{"compound": "Cs₆H₄IBr", "space_group": "C2/m", "method": "r²SCAN+rVV10", "ΔE_mix vs. P3̄m1 Cs₃H₂Br and P3̄m1 Cs₃H₂I [meV atom⁻¹]": 2.338}